First-principles data

CuS4Zn3 [No. 215]; DFT-LDA; bulk elastic modulus 88 GPa
LaNbO8Zr2 [No. 82]; DD-RSH-CAM; theoretical maximum bandgap in the neighbourhood of the Fermi energy 5.921 eV; theoretical energy gap between occupied and unoccupied states 5.921 eV
InPRh2 [No. 59], neutral In vacancy, cell size N_atoms = 32; GGA-PBEsol; DOS within ~0.4 eV of EF 0.362 states/eV per atom
B6C [No. 166], Ga-on-C substitution, 1 out of 8; r²SCAN; DOS within ~0.4 eV of EF 0.068 states/eV per atom
ordered AlP0.125As0.625Sb0.25 [No. 8], neutral As antisite on the Al site (site 8 of 8), cell size N_atoms = 48; MS0; theoretical maximum bandgap in the neighbourhood of the Fermi energy 0.514 eV; theoretical energy gap between occupied and unoccupied states 0.514 eV
PtSc3Si2Zn3 [No. 189]; r²SCAN; DOS within ~0.2 eV of EF 0.361 states/eV per atom
Li2MgIrO4 [P2/m], neutral Mg vacancy, 32-atom cell; r²SCAN; DOS within ~0.4 eV of EF 0.218 states/eV per atom; spin polarisation near the Fermi level -77.54 %; net magnetic moment of the simulation cell (spin only) 5.998 Bohr magnetons; largest local magnetic moment (spin contribution) 0.857 Bohr magnetons
Sc2Zr2N3 [C2/m], (001) surface, 10.9 Å film; GGA-PBEsol; WF 3.46 eV
Al2AuZr2 [No. 127], Ag-on-Au substitution, 1 out of 8; AM05 (remark: doubtful: it includes the strain energy of another functional's geometry); ΔE_sub 1.06 eV
K2SBrCl5 [I4mm]; r²SCAN; cell volume per atom 26.5 Å3/atom
(11-20)-oriented AgAu2SrZn2 surface [No. 164], 6.7 Å thick film; r²SCAN; WF 3.68 eV
CaIrRu [Imma]; DFT-LDA; DOS within ~0.4 eV of EF 1.213 states/eV per atom